When the etch step (*O)3Si(OH) + HF(g) + NH3(g) → (*O)3SiF + H2O(g) + NH3(g) (HF replacing OH, with NH3 as the proton's relay) on amorphous SiO2 with 4.1 OH per nm² (at a site where one Si atom starts bonded to O at 1.60, O at 1.63, O at 1.64, O at 1.64 Å, 1.45 nm² cell) is calculated with r2SCAN+rVV10 (remark: not checked against measurements; one patch of a glass that a learned potential made; one site of one small amorphous model; the surface is metastable, as it has a lower form), the co-adsorption energy of both molecules before reaction (negative if bound) is -1.83 eV, the reaction energy (from the separated reactants to the separated products) is -0.27 eV, the reaction energy (from the separated reactants to the adsorbed products, before desorption) is -1.21 eV and the desorption energy of both gaseous products is 0.94 eV.

When the etch step (*N)2(*NH)Si(NH2) + HF(g) + HF(g) → (*N)(*NH)SiF(NH2) + *NH + HF(g) (HF breaking the Si-N back bond (to *N), with a second HF as the proton's relay) on amorphous Si3N4 with 4.3 NH2 and 4.3 NH per nm² (at the Si that starts bonded to N at 1.71, N at 1.71, N at 1.81 and N at 1.85 Å, whose 1.81 Å bond breaks, 1.16 nm² cell) is calculated with rev-vdW-DF2//r2SCAN+rVV10 (remark: not checked against measurements; a lower adsorbed state, with the proton already passed, may exist; a proton is already shared or passed in the adsorbed state; one patch of a glass that a learned potential made; one site of one small amorphous model; the surface is metastable, as it has a lower form), the co-adsorption energy of both molecules before reaction (negative if bound) is -1.69 eV.

We ran HSE06-D3(BJ)//r2SCAN+rVV10 with a CCSD(T) cluster correction on the etch step (*Si)2(*SiH)Si(OH) + HF(g) + H2O(g) → (*Si)(*SiH)SiF(OH) + *SiH + H2O(g) (HF breaking the Si-Si back bond, with H2O as the proton's relay) on Si(100)-(2×1) bearing one H and one OH per dimer, with the OH groups lined up along one side of the row (1.18 nm² surface cell) (remark: not checked against measurements) and found that its co-adsorption energy of both molecules before reaction (negative if bound) is -1.27 eV, its reaction energy (from the separated reactants to the separated products) is -0.87 eV, its reaction energy (from the separated reactants to the adsorbed products, before desorption) is -1.39 eV and its desorption energy of the gaseous product is 0.52 eV.

We ran HSE06-D3(BJ)//r2SCAN+rVV10 with a ωB97M-V cluster correction on the etch step (*Ge)(*GeH)(*Si)SiF + HF(g) + H2O(g) → (*GeH)(*Si)SiF2 + *GeH + H2O(g) (HF breaking the Si-Ge back bond, with H2O as the proton's relay) on Si0.5Ge0.5(100)-(2×1), with one H on each dimer atom (at the Si that starts bonded to F at 1.61, Si at 2.36, Ge at 2.39 and Ge at 2.46 Å, whose 2.39 Å bond breaks, 1.22 nm² cell) (remark: not checked against measurements; one random arrangement of the alloy) and found that its co-adsorption energy of both molecules before reaction (negative if bound) is -0.80 eV, its reaction energy (from the separated reactants to the separated products) is -0.67 eV, its reaction energy (from the separated reactants to the adsorbed products, before desorption) is -1.01 eV and its desorption energy of the gaseous product is 0.34 eV.